Calculated properties

Calculations on V_Ga^{×} (site 3 of 3) in gallium aluminum nitride Ga2AlN3 in P-4m2 (48-atom cell) with OFR2 yield a total spin moment m_s of the cell of 3 μ_B and a largest local magnetic moment (spin contribution) of 0.491 μ_B. Calculations on Ir_Ga in GaInO3 II (1 in 6) with r²SCAN (remark: doubtful) yield a total spin moment m_s of the cell of 2 μ_B. With r²SCAN, we obtain for Y substituting for Ba in Ba2LaRuO6 in P-1 (1 in 6) (remark: not the ground state) a total spin moment m_s of the cell of 8 μ_B. With r2SCAN+rVV10, we obtain for Sb_P in MnBaP2Se8 in P-3 (1 in 6) a total spin moment m_s of the cell of 9 μ_B and a largest local magnetic moment (spin contribution) of 3.457 μ_B.